formula & symmetry & functional & result \\
\hline
Pd6Cu5Si & Cmmm, orthorhombic & DFT-r2SCAN & calculated band gap 0.00 eV \\
Mg6Pt2In & Immm, orthorhombic & DFT-r2SCAN & mean Bader charge (Mg) 1.45 e; mean Bader charge (Pt) -3.25 e; mean Bader charge (In) -2.19 e \\